DFT results

1. AuSrZn₁₁ [C2/m, #12]: DFT-r2SCAN interband part of Im ε(ω) at a photon energy of 0.5 eV 118, interband part of Im ε(ω) at a photon energy of 0.75 eV 71, interband part of Im ε(ω) at a photon energy of 1 eV 49, interband part of Im ε(ω) at a photon energy of 1.25 eV 36, interband part of Im ε(ω) at a photon energy of 1.5 eV 32, interband part of Im ε(ω) at a photon energy of 2 eV 25
2. Au₃LaPd₉ [C2/m, #12]: DFT-r2SCAN interband part of Im ε(ω) at a photon energy of 3 eV 14, interband part of Im ε(ω) at a photon energy of 5 eV 5.0
3. AuIn₂La₃ [P4/mmm, #123]: DFT-r2SCAN interband part of Im ε(ω) at a photon energy of 0.5 eV 37, interband part of Im ε(ω) at a photon energy of 0.75 eV 34, interband part of Im ε(ω) at a photon energy of 1 eV 41, interband part of Im ε(ω) at a photon energy of 1.25 eV 34, interband part of Im ε(ω) at a photon energy of 1.5 eV 25, interband part of Im ε(ω) at a photon energy of 2 eV 22
4. Laves phase Bi₂K: r2SCAN+rVV10 interband part of Im ε(ω) at a photon energy of 3 eV 1.5, interband part of Im ε(ω) at a photon energy of 5 eV 8.1
5. Ca₃Cd₂Tl [Cmmm, #65]: DFT-r2SCAN interband part of Im ε(ω) at a photon energy of 0.5 eV 42, interband part of Im ε(ω) at a photon energy of 0.75 eV 15, interband part of Im ε(ω) at a photon energy of 1 eV 9.0, interband part of Im ε(ω) at a photon energy of 1.25 eV 7.1, interband part of Im ε(ω) at a photon energy of 1.5 eV 8.3, interband part of Im ε(ω) at a photon energy of 2 eV 9.1
6. Fe₄P₁₂Y [Im3̄, #204]: DFT-r2SCAN interband part of Im ε(ω) at a photon energy of 0.5 eV 16, interband part of Im ε(ω) at a photon energy of 0.75 eV 5.1, interband part of Im ε(ω) at a photon energy of 1 eV 3.8, interband part of Im ε(ω) at a photon energy of 1.25 eV 1.5, interband part of Im ε(ω) at a photon energy of 1.5 eV 3.0, interband part of Im ε(ω) at a photon energy of 2 eV 15
7. La2Ni2Al [C2/c]: DFT-r2SCAN interband part of Im ε(ω) at a photon energy of 3 eV 15, interband part of Im ε(ω) at a photon energy of 5 eV 5.4
8. Cu₃In₂Pd₄ [C2/m, #12]: DFT-r2SCAN interband part of Im ε(ω) at a photon energy of 0.5 eV 43, interband part of Im ε(ω) at a photon energy of 0.75 eV 22, interband part of Im ε(ω) at a photon energy of 1 eV 13, interband part of Im ε(ω) at a photon energy of 1.25 eV 17, interband part of Im ε(ω) at a photon energy of 1.5 eV 17, interband part of Im ε(ω) at a photon energy of 2 eV 12
9. Y2SnAs [Cmcm]: r2SCAN+rVV10 interband part of Im ε(ω) at a photon energy of 0.5 eV 17, interband part of Im ε(ω) at a photon energy of 0.75 eV 15, interband part of Im ε(ω) at a photon energy of 1 eV 11, interband part of Im ε(ω) at a photon energy of 1.25 eV 11, interband part of Im ε(ω) at a photon energy of 1.5 eV 12, interband part of Im ε(ω) at a photon energy of 2 eV 10
10. Sc3PdGe3 [C2/m]: DFT-r2SCAN interband part of Im ε(ω) at a photon energy of 0.5 eV 55, interband part of Im ε(ω) at a photon energy of 0.75 eV 41, interband part of Im ε(ω) at a photon energy of 1 eV 32, interband part of Im ε(ω) at a photon energy of 1.25 eV 15, interband part of Im ε(ω) at a photon energy of 1.5 eV 15, interband part of Im ε(ω) at a photon energy of 2 eV 17
11. Ir₂SnZr₂ [P4/mbm, #127]: DFT-r2SCAN interband part of Im ε(ω) at a photon energy of 3 eV 21, interband part of Im ε(ω) at a photon energy of 5 eV 14
12. Ca3In2Ga3 [Cmcm]: DFT-r2SCAN interband part of Im ε(ω) at a photon energy of 3 eV 15, interband part of Im ε(ω) at a photon energy of 5 eV 4.7
13. MoRh₆Zn₅ [Cmmm, #65]: DFT-r2SCAN interband part of Im ε(ω) at a photon energy of 0.5 eV 58, interband part of Im ε(ω) at a photon energy of 0.75 eV 46, interband part of Im ε(ω) at a photon energy of 1 eV 35, interband part of Im ε(ω) at a photon energy of 1.25 eV 31, interband part of Im ε(ω) at a photon energy of 1.5 eV 29, interband part of Im ε(ω) at a photon energy of 2 eV 32
14. RhZn13 [C2/m]: DFT-r2SCAN interband part of Im ε(ω) at a photon energy of 0.5 eV 67, interband part of Im ε(ω) at a photon energy of 0.75 eV 40, interband part of Im ε(ω) at a photon energy of 1 eV 34, interband part of Im ε(ω) at a photon energy of 1.25 eV 36, interband part of Im ε(ω) at a photon energy of 1.5 eV 41, interband part of Im ε(ω) at a photon energy of 2 eV 38
15. Y2RhP [Amm2]: DFT-r2SCAN interband part of Im ε(ω) at a photon energy of 3 eV 14, interband part of Im ε(ω) at a photon energy of 5 eV 8.0
16. IrMgSb [Pnma, #62]: DFT-r2SCAN interband part of Im ε(ω) at a photon energy of 3 eV 11, interband part of Im ε(ω) at a photon energy of 5 eV 8.1
17. LiSe₂Zr [P3̄m1, #164]: DFT-r2SCAN interband part of Im ε(ω) at a photon energy of 3 eV 2.9, interband part of Im ε(ω) at a photon energy of 5 eV 10
18. BaSn2Sb2 [I4/mmm]: r2SCAN+rVV10 interband part of Im ε(ω) at a photon energy of 0.5 eV 19, interband part of Im ε(ω) at a photon energy of 0.75 eV 36, interband part of Im ε(ω) at a photon energy of 1 eV 20, interband part of Im ε(ω) at a photon energy of 1.25 eV 13, interband part of Im ε(ω) at a photon energy of 1.5 eV 15, interband part of Im ε(ω) at a photon energy of 2 eV 20
19. Ga₄Rh₃Sr₂Zn [P4̄m2, #115]: DFT-r2SCAN interband part of Im ε(ω) at a photon energy of 3 eV 7.9, interband part of Im ε(ω) at a photon energy of 5 eV 4.0
20. Mg₂SnZr [P4/mmm, #123]: DFT-r2SCAN interband part of Im ε(ω) at a photon energy of 3 eV 13, interband part of Im ε(ω) at a photon energy of 5 eV 11
21. CdBi2 [I4122]: r2SCAN+rVV10 interband part of Im ε(ω) at a photon energy of 0.5 eV 9.1, interband part of Im ε(ω) at a photon energy of 0.75 eV 12, interband part of Im ε(ω) at a photon energy of 1 eV 16, interband part of Im ε(ω) at a photon energy of 1.25 eV 24, interband part of Im ε(ω) at a photon energy of 1.5 eV 47, interband part of Im ε(ω) at a photon energy of 2 eV 41
22. AuBi₃Zr₅ [P6₃/mcm, #193]: DFT-r2SCAN interband part of Im ε(ω) at a photon energy of 3 eV 12, interband part of Im ε(ω) at a photon energy of 5 eV 15
23. Cu₃Si₅Sr₂ [Ibam, #72]: DFT-r2SCAN interband part of Im ε(ω) at a photon energy of 3 eV 16, interband part of Im ε(ω) at a photon energy of 5 eV 8.0
24. Au₃Ca₄ [R3̄m, #166]: DFT-r2SCAN interband part of Im ε(ω) at a photon energy of 0.5 eV 78, interband part of Im ε(ω) at a photon energy of 0.75 eV 64, interband part of Im ε(ω) at a photon energy of 1 eV 43, interband part of Im ε(ω) at a photon energy of 1.25 eV 22, interband part of Im ε(ω) at a photon energy of 1.5 eV 13, interband part of Im ε(ω) at a photon energy of 2 eV 5.1
25. La3Cu2Ag [P-3m1]: DFT-r2SCAN interband part of Im ε(ω) at a photon energy of 0.5 eV 34, interband part of Im ε(ω) at a photon energy of 0.75 eV 27, interband part of Im ε(ω) at a photon energy of 1 eV 21, interband part of Im ε(ω) at a photon energy of 1.25 eV 18, interband part of Im ε(ω) at a photon energy of 1.5 eV 15, interband part of Im ε(ω) at a photon energy of 2 eV 14
26. SrCa2LaPt [P4/mmm]: DFT-r2SCAN interband part of Im ε(ω) at a photon energy of 3 eV 5.6, interband part of Im ε(ω) at a photon energy of 5 eV 3.5
27. Ga₄Ir₃NiY₂ [P4̄m2, #115]: DFT-r2SCAN interband part of Im ε(ω) at a photon energy of 0.5 eV 91, interband part of Im ε(ω) at a photon energy of 0.75 eV 54, interband part of Im ε(ω) at a photon energy of 1 eV 33, interband part of Im ε(ω) at a photon energy of 1.25 eV 23, interband part of Im ε(ω) at a photon energy of 1.5 eV 22, interband part of Im ε(ω) at a photon energy of 2 eV 18
28. Al₃CuY₄ [P4/mmm, #123]: DFT-r2SCAN interband part of Im ε(ω) at a photon energy of 3 eV 14, interband part of Im ε(ω) at a photon energy of 5 eV 5.9
29. Al₇In₆ [R3̄m, #166]: DFT-r2SCAN interband part of Im ε(ω) at a photon energy of 0.5 eV 305, interband part of Im ε(ω) at a photon energy of 0.75 eV 147, interband part of Im ε(ω) at a photon energy of 1 eV 70, interband part of Im ε(ω) at a photon energy of 1.25 eV 43, interband part of Im ε(ω) at a photon energy of 1.5 eV 26, interband part of Im ε(ω) at a photon energy of 2 eV 12
30. CoGe₂LaRu [I4̄m2, #119]: DFT-r2SCAN interband part of Im ε(ω) at a photon energy of 0.5 eV 23, interband part of Im ε(ω) at a photon energy of 0.75 eV 28, interband part of Im ε(ω) at a photon energy of 1 eV 22, interband part of Im ε(ω) at a photon energy of 1.25 eV 18, interband part of Im ε(ω) at a photon energy of 1.5 eV 17, interband part of Im ε(ω) at a photon energy of 2 eV 15
31. Cu₂S₂SeSn [Cmc2₁, #36]: DFT-r2SCAN interband part of Im ε(ω) at a photon energy of 3 eV 6.5, interband part of Im ε(ω) at a photon energy of 5 eV 8.0
32. Mg5Au6Sn [Cmmm]: DFT-r2SCAN interband part of Im ε(ω) at a photon energy of 3 eV 5.2, interband part of Im ε(ω) at a photon energy of 5 eV 3.1